Calculated properties

PBEsol gives the 180° wall between polar domains on the (314̄0) plane of wurtzite BeO (IDB* structure, kink-kink separation 3.5 cells, kink-mediated wall motion using the existing kinks, ε_biax = +2% (⊥ polar axis)) (remark: not checked against measurements) a wall energy of 223.3 mJ/m², a barrier for the whole wall to move one step of 121.0 mJ/m² and a change in polarization across the wall of 235.9 μC/cm².
r²SCAN predicts that N on O's site in amorphous Ga-Zn oxide (Ga:Zn = 1:1) (charge -1, as a nitride ion, with N bonded to Ga at 1.89 Å, Zn at 1.93 Å, Ga at 1.95 Å, Zn at 2.02 Å) (remark: a learned potential made the glass) has a highest harmonic wavenumber of the defect's atoms, with the host held of 684 cm-1 and a Bader charge of that N of -1.61 e.
r2SCAN-D4/SMD//B3LYP-D4 with 12 explicit outer waters gives the aqueous half-reaction [MoOF(OH)3]⁻ + H2O + H⁺ + e⁻ ⇌ [MoF(OH)4(H2O)]⁻ (remark: the method's mean absolute error on like measurements is 0.30 V) a standard reduction potential vs SHE of -0.56 V.
harmonic transition-state theory on r2SCAN+rVV10//rev-vdW-DF2 predicts that cyclo[C(CHC)CCHCHCCH(O)](ads) → CCHCHCC(CHC)CHO(ads) on Ru(101̄5) (remark: the same calculation in rev-vdW-DF2 missed its lab check on barriers) has a log10 of the forward rate constant in s⁻¹ (200 °C) of 1.1, a log10 of the forward rate constant in s⁻¹ (300 °C) of 3.3, a log10 of the forward rate constant in s⁻¹ (400 °C) of 4.8 and a log10 of the backward rate constant in s⁻¹ (300 °C) of -4.1.
RPBE ΔSCF on r2SCAN+rVV10 geometries predicts that a Br atom (in Br3Si; bonded to Si) of reacted SiBr4 (split into Br3Si (on Cu) and Br (on Cu)) on uncovered (111) face of copper (adsorbed at an areal density of 1.14/nm²) (remark: not checked against measurements; other products may be lower) has a core-level Br 3d5/2 binding-energy shift (relative to Br bonded to Si in gaseous SiBr4, after adding the adsorbate-free surface's work function) of -2.66 eV.
RPBE gives CO adsorbed on bare RuAl(110) (coverage 1.00 per nm², intact) a shortest bond from adsorbate C to surface Ru of 1.89 Å.
transition-state theory on rev-vdW-DF2//r2SCAN+rVV10 predicts that the reaction O-H* + MoCl5 → O-MoCl4* + HCl at a full inhibitor layer of butyltrihydroxysilane (bound by Si(nBu)(OH)3 + OH* → SiC4H11O3* + H2O; 3.6 per nm²), less one molecule per cell, on OH-terminated amorphous Al₂O₃ (7.2 OH nm⁻²) (cell footprint 1.11 nm², gas pressure set to 10 Pa) (remark: not checked against measurements; a product has no bond to the surface, and might desorb; an unconfirmed saddle; one patch of a glass that a learned potential made; the reference layer relaxed to a lower form; the separated products may be too high; the slab has a lower form; with estimated vibrations) has a log10 of the net rate per site in s⁻¹, ignoring competing reactions (250 °C) of 4.1, a log10 of the net rate per site in s⁻¹, ignoring competing reactions (400 °C) of 4.1 and a log10 of the net rate per site in s⁻¹, ignoring competing reactions (550 °C) of 4.0.
RPBE on r2SCAN+rVV10 geometries predicts that lone iridium atom on a free-standing one-layer 1T-PtS₂ membrane with one missing S atom in the top face (remark: the same calculation in r2SCAN+rVV10 missed its lab check) has a binding energy (at its deepest site, against the free atom, positive if bound) of 4.18 eV, an energy relative to the free atom (at the transition state for passing through) of -2.08 eV, an energy relative to an adatom on the pristine sheet (at its deepest site) of -1.30 eV and an energy relative to an adatom on the pristine sheet (at the transition state for passing through) of 0.80 eV.
r2SCAN+rVV10 predicts that a free-standing HfO₂ slab (parent phase: polar orthorhombic Pca21, orientation: (010), cation layers: 6) (c as the polar axis, unpassivated) (remark: not checked against measurements) has a mean bond length in cation layer 1 (counted from the surface, mean of both faces) of 2.075 Å, a mean bond length in cation layer 2 (counted from the surface, mean of both faces) of 2.127 Å and a mean bond length in cation layer 3 (counted from the surface, mean of both faces) of 2.135 Å.
r2SCAN+rVV10 predicts that the etch step (*Si)2(*SiBr)SiBr + HBr(g) → (*Si)2SiBr2 + *SiHBr (HBr breaking the Si-Si dimer bond) on dimer-reconstructed Si(100)-(2×1) surface with each dimer atom capped by one Br (periodic surface cell, 1.18 nm² in area) has a Si-Br distance at the transition state (a bond that the reaction forms) of 3.26 Å, a Si-H distance at the transition state (a bond that the reaction forms) of 1.74 Å, a Br-H distance at the transition state (a bond that the reaction breaks) of 1.99 Å, a Si-Si distance at the transition state (a bond that the reaction breaks) of 2.91 Å and a lower bound on the transition state's imaginary frequency of 536 cm-1.
HSE06 on r2SCAN+rVV10 geometries gives polar orthorhombic (Pca21) ZrO2 with Sc on 6.25% of the cation sites and compensating vacancies on 1.56% of the O sites ((001) film at 0% biaxial strain, one quasi-random Zr30Sc2O63 cell) (remark: not checked against measurements) a calculated band gap (counting any defect levels) of 4.92 eV.
transition-state theory on HSE06-D3(BJ)//r2SCAN+rVV10 gives the reaction O-H* + Ge2H6 → O-GeH3* + GeH4 on amorphous SiO2 with 4.1 OH per nm² (1.45 nm² cell, gas at 10 Pa) (remark: r2SCAN+rVV10 missed its lab check on sticking probabilities; one patch of a glass that a learned potential made; the slab has a lower form; with estimated vibrations) a log10 of the net rate per site in s⁻¹, ignoring competing reactions (150 °C) of -17.9, a log10 of the net rate per site in s⁻¹, ignoring competing reactions (250 °C) of -14.5, a log10 of the net rate per site in s⁻¹, ignoring competing reactions (350 °C) of -12.1 and a log10 of the net rate per site in s⁻¹, ignoring competing reactions (450 °C) of -10.4.
LDA gives non-polar orthorhombic (Pbcn) HfO2 with uncompensated vacancies on 1.56% of the O sites (Hf₃₂O₆₃ cell, energetically most favorable orientation of this phase when held to the polar phase's (001) plane at -2% equibiaxial strain) (remark: not checked against measurements) an energy relative to the polar Pca21 film of 103.3 meV per formula unit.
LAK on r2SCAN geometries gives a hydroxyl's H at interstitial H (charge +1) in amorphous 3:2:1 indium-gallium-zinc oxide (remark: such values missed their lab check, which had only other elements; a learned potential made the glass; some sites include a lasting rearrangement of the glass) a size of the quadrupole coupling C_Q of ²H (mean over 8 sites) of 0.239 MHz, a size of the quadrupole coupling C_Q of ²H (lowest of 8 sites) of 0.149 MHz, a size of the quadrupole coupling C_Q of ²H (highest of 8 sites) of 0.284 MHz and a scatter (1σ) of the size of the quadrupole coupling C_Q of ²H (over 8 sites) of 0.041 MHz.
r²SCAN predicts that an O atom (bonded to 3 In; 3.23 Å from the defect) at an O vacancy (charge 0; the missing O was bonded to 1 In and 2 Ga; nearest metals In at 1.5 Å, Ga at 1.7 Å, Ga at 2.8 Å, Zn at 3.2 Å and Zn at 3.3 Å) in amorphous 2:1:1 indium-gallium-zinc oxide (remark: such values missed their lab check; a learned potential made the glass; the sign means little, as η is near 1) has a quadrupole coupling C_Q of ¹⁷O of 4.04 MHz and a field-gradient asymmetry η of 0.90.
HSE06 on r2SCAN+rVV10 geometries predicts that oxygen-deficient ferroelectric o-phase HfO₂ (Pca2_1), uncompensated, O-site vacancy fraction 3.12% (σ = 0, Hf₃₂O₆₂ supercell) (remark: not checked against measurements) has a calculated band gap (counting any defect levels) of 2.17 eV.
ωB97M-V//ωB97X-D3(BJ) predicts that electron-impact ion-pair formation from gas-phase RuH₂(PF₃)₄ giving RuH(PF₃)₄⁺ and H⁻ (remark: not checked against measurements) has a thermochemical threshold energy at 0 K of 9.73 eV.
LDA predicts that a rutile TiO₂ supercell (16 formula units) containing 1 oxygen vacancy and 2 Al substituting for Ti (lowest arrangement found, (110) film strained 50% of the way to the lattice of RuO2, space group Cm) (remark: not checked against measurements; the rutile cell can't hold a distortion that may lower it; for one orientation of the dopants) has a strain energy relative to the stress-free cell of 25.8 meV per formula unit, a mean in-plane stress (positive if tensile) of 3.8 GPa, a strain imposed on the film's plane through the basal lattice constant (positive if tensile) of -1.17 % and a strain imposed on the film's plane through lattice constant c (positive if tensile) of 2.83 %.
LDA gives layered hexagonal phase of GaN with a scandium cation fraction of 41.7%, constrained to stay flat (epitaxially strained to the (0001) plane of the wurtzite phase at -3% biaxial strain, single Ga₂₈Sc₂₀N₄₈ SQS) (remark: not checked against measurements) an energy relative to the wurtzite film of 455.3 meV per formula unit.
r²SCAN predicts that a Ga atom (bonded to 4 O; to 5 O without the defect; 2.14 Å from the defect) at an O vacancy (charge +2; the missing O was bonded to 1 Ga and 3 Zn; nearest metals Ga at 2.1 Å, Zn at 2.2 Å, Zn at 2.3 Å, Zn at 2.7 Å and Zn at 3.2 Å) in amorphous 2:1:2 indium-gallium-zinc oxide (remark: such values missed their lab check; a learned potential made the glass; includes a lasting rearrangement of the glass) has a quadrupole coupling C_Q of ⁷¹Ga of -17.6 MHz and a field-gradient asymmetry η of 0.25.
HSE06-D3(BJ)//r2SCAN+rVV10 gives the reaction [C2H2O2]H* + RuO4 → [C2H2O2]ORuO2(OH)* at a full inhibitor layer of acetic acid (bound by AcOH + NH2* → C2H3O2* + NH3; 4.3 per nm²), less one molecule per cell, on amorphous Si₃N₄ with surface densities of 4.3 NH₂ and 4.3 NH per nm² (1.16 nm² of surface per supercell) (remark: not checked against measurements; its edge-sharing tetrahedra may be unusually reactive; its electronic state is in doubt; one patch of a glass that a learned potential made; the slab has a lower form) a transition-state energy (relative to the separated reactants) of 0.68 eV and an activation barrier (from the adsorbed state) of 1.30 eV.
rev-vdW-DF2//r2SCAN+rVV10 gives the reaction C4H12NSi* + H2O → C4H13NSi + OH* at a full inhibitor layer of bis(dimethylamino)dimethylsilane (bound by SiMe2(NMe2)2 → SiC4H12N* + C2H6N*; 1.3 per nm²) on bare W(110) (1.48 nm² cell) (remark: r2SCAN+rVV10 missed its lab check on layers' densities and losses) a reaction energy (from the separated reactants to the separated products) of 1.13 eV and a reaction energy (from the separated reactants to the separated products, with the surface annealed) of 0.99 eV.
CCSD(T)//ωB97X-D3(BJ) predicts that the gas-phase ion-pair formation e⁻ + InCl2Br → InCl2⁺ + Br⁻ + e⁻ (remark: not checked against measurements) has a thermochemical threshold energy at 0 K of 8.05 eV.
r²SCAN predicts that antipolar orthorhombic Pbca HfO₂ with a strontium cation fraction of 3.12% and a compensating oxygen-vacancy concentration of 1.56% of O sites (ε_xx = ε_yy = -3% referred to the polar phase's (111) plane, this phase's own lowest-energy orientation, one SQS realization, Hf₃₁SrO₆₃) (remark: not checked against measurements) has an energy relative to the polar Pca21 film of -30.0 meV per formula unit.
r2SCAN+rVV10 gives polar orthorhombic (Pca21) HfO₂ with Ba on 6.25% of the cation sites and compensating vacancies on 3.12% of the O sites (fully relaxed, single Hf₃₀Ba₂O₆₂ SQS) a mean Born effective charge of Ba of 2.86 e, a mean Born effective charge of Hf of 5.16 e and a mean Born effective charge of O of -2.59 e.
r²SCAN predicts that an O atom (bonded to 2 Ga and 2 Zn; 2.80 Å from the defect) at an O vacancy holding two H (charge 0; as two H on metals; the missing O was bonded to 1 Ga and 3 Zn; nearest metals Ga at 1.9 Å, Zn at 2.0 Å, Zn at 2.0 Å, Zn at 2.3 Å and Ga at 3.4 Å) in amorphous 1:3:6 indium-gallium-zinc oxide (remark: such values missed their lab check; a learned potential made the glass; the sign means little, as η is near 1) has a quadrupole coupling C_Q of ¹⁷O of 2.72 MHz and a field-gradient asymmetry η of 0.99.
r²SCAN predicts that an O vacancy in an Mo(110)–a-Al₂O₃–Mo(110) sandwich containing 6.2 surplus O atoms per nm² (site in the amorphous Al₂O₃ film with 3 Al bonds, 5.9 Å from the electrode's outermost plane at interface 2, 8.9×10¹³ cm⁻²) (remark: one site in one model; unstable Bader basins) has a number of Bader electrons that the electrode gains from the defect of 0.00.
transition-state theory on HSE06-D3(BJ)//r2SCAN+rVV10 with a CCSD(T) cluster correction gives the etch step (*Ge)2(*GeH)GeH + H2O(g) + H2O(g) → (*Ge)2(*GeH)Ge(OH) + H2(g) + H2O(g) (H2O replacing H, with a second H2O as the proton's relay) on hydrogen-passivated Ge(100)-2×1 surface with one hydrogen atom on each dimer atom (simulation box with 1.28 nm² in-plane area) (remark: r2SCAN+rVV10 missed its lab check on barriers) a log10 of the rate constant of crossing the barrier in s⁻¹ (from the adsorbed state, 25 °C) of -23.6, a log10 of the rate constant of crossing the barrier in s⁻¹ (from the adsorbed state, 250 °C) of -9.3 and a log10 of the rate constant of crossing the barrier in s⁻¹ (from the adsorbed state, 600 °C) of -1.7.
ωB97M-V//ωB97X-D3(BJ) gives the gas-phase dissociation AgCl(PMe3)⁺ → Ag(PMe3)⁺ + Cl (remark: not checked against measurements) a dissociation energy at 0 K of 0.95 eV.
optB86b-vdW on r2SCAN geometries predicts that V_Mo migration in molybdenum disilicide (I4/mmm) (self-diffusion, chemical potential range limited by elemental solids or spontaneous vacancy formation, neighboring compounds on the phase diagram disregarded) (remark: the same calculation in r2SCAN missed its lab check; may not be converged with the cell's size; a structure wasn't relaxed in its final electronic state; diffusion in real samples may be far faster) has an activation energy of diffusion with equilibrium vacancies (Mo-rich) of 9.67 eV and an activation energy of diffusion with equilibrium vacancies (Si-rich) of 8.29 eV.
r²SCAN predicts that an O atom (bonded to 3 In and 1 Zn; 3.63 Å from the defect) at an O vacancy holding one H (charge -1; as H on metal; the missing O was bonded to 1 In, 1 Ga and 2 Zn; nearest metals In at 1.4 Å, In at 2.1 Å, In at 2.1 Å, Zn at 3.0 Å and Ga at 3.4 Å) in amorphous In-Ga-Zn oxide (In:Ga:Zn = 4:2:3) (remark: not checked against measurements; a learned potential made the glass; metals trap two of the electrons, and in HSE06 such forms are almost never as stable as charge +1; without the cell's charged background, about 0.2 eV higher per unit of positive charge; with the core hole its sign may differ) has an initial-state O 1s binding-energy shift (relative to its element's mean in the defect-free film) of -0.14 eV and an initial-state O 1s binding-energy shift (relative to the same atom without the defect) of -0.15 eV.
scalar-relativistic r2SCAN gives an isolated Co⁰–Sb⁰ atom pair (lowest-energy electronic solution found, interaction potential in units of the bare nucleus–nucleus Coulomb energy) (remark: not checked against measurements; r2SCAN's free Co atom has a configuration that isn't the lowest in CCSD(T)) a screening function (1.6 Å apart) of 0.000731, a screening function (1.8 Å apart) of 0.000178, a screening function (2 Å apart) of -8.93e-05 and a screening function (2.2 Å apart) of -0.000212.